[MACE-MPA-0 (machine-learned potential)] Ti2Ta2CN3 (P3m1): formation energy from the elements = -1.01 eV/atom
[PBEsol] CuSbTe (Pmn21): formation energy from the elements = 0.00 eV/atom